According to DFT-r2SCAN, Mn2Al [I4/mmm] has a degree of elongation of the equilibrium particle shape of 1.07, a degree of flatness of the equilibrium particle shape of 1, a mean specific surface energy of the Wulff polyhedron of 1.55 J m⁻², a ΔEf (5 nm particle) of -0.022 eV per atom and a Wulff shape sphericity Ψ of 0.91.
At the r²SCAN+rVV10 level, Hf5Te4 [I4/m] shows a degree of elongation of the equilibrium particle shape of 1.63, a degree of flatness of the equilibrium particle shape of 1, an area fraction of the dominant facet family in the Wulff shape of 63 %, a mean specific surface energy of the Wulff polyhedron of 0.919 J m⁻², a ΔEf (5 nm particle) of -0.557 eV per atom and a Wulff shape sphericity Ψ of 0.87.